Formula; Space group; System; experiment; Theory; Remark; Result
triclinic BiNbSb2Te6; P1; -; -; r2SCAN+rVV10; -; "density 6.82 g/cm³; energy above competing phases 34 meV/atom; cohesive energy 3.25 eV/atom; states at Fermi level 0.08 per eV per atom"
Cu4AlP2; Pmm2; -; -; r2SCAN+rVV10; -; volume 13 Å³/atom
wurtzite BeO; P63mc; -; longitudinal speed of sound = 12.05 km/s (bromellite, polycrystal, 298 K, ultrasonic interferometry), transverse speed of sound = 7.279 km/s (wurtzite, 298 K, Hill average from single-crystal constants, ultrasonic pulse), Debye temperature = 1200 K (calorimetric, from low-temperature specific heat); r2SCAN, from the elastic constants; -; "longitudinal sound speed of a polycrystal 12.16 km/s; shear sound speed of a polycrystal 7.42 km/s; Debye temperature from the elastic constants 1283 K"
monoclinic NaBi2SbO6; P2_1/c; no spin; -; r2SCAN+rVV10; -; "density 7.58 g/cm³; cohesive energy 4.20 eV/atom"
tetragonal GaSnTaO6; P4_2nm; -; -; r2SCAN+rVV10; -; formation energy -2.4 eV/atom
monoclinic La3InO6; P2_1/c; -; -; DFT (r2SCAN); -; volume 16 Å³/atom
BaGeSi; Pnma; -; -; DFT (r2SCAN); -; "density 4.37 g/cm³; energy above competing phases 12 meV/atom; cohesive energy 4.06 eV/atom"
tetragonal CaBr2F8; P4/mcc; -; -; r2SCAN+rVV10; -; net magnetic moment 0.0 μB/atom
orthorhombic PtIn3; Immm; (011) surface; -; DFT (r2SCAN); -; surface energy 0.8 J/m2
hexagonal cadmium polonide (CdPo); P6_3mc; -; -; DFT (r2SCAN); -; net magnetic moment 0.0 μB/atom
TiW3Si2; C2/c; -; -; DFT (r2SCAN); -; calculated band gap 0.0 eV
tetragonal Ti2TcO6; P-42_1m; -; -; r2SCAN+U; -; volume 11 Å³/atom
hexagonal calcium carbonate (CaCO3); P6_3/mmc; -; -; DFT (r2SCAN); -; net magnetic moment 0.0 μB/atom
BiPoONF2; Pmm2; -; -; DFT (r2SCAN); -; bulk modulus 121 GPa
tetragonal Ga4SnSb2Se; I-42m; -; -; r2SCAN+rVV10; -; net magnetic moment 0.0 μB/atom
LaRuF7; P2/c; -; -; r2SCAN+rVV10; the magnetic order is undecided; net magnetic moment 0.0 μB/atom